DFT results

## Ti2VCN2 [I4/mmm]
SevenNet-0 (machine-learned potential) results
remark: without LO-TO splitting
top zone-centre optical mode: 504 1/cm

## TaNb2VN4 [P-6m2]
PBEsol results
remark: without LO-TO splitting
top zone-centre optical mode: 639 1/cm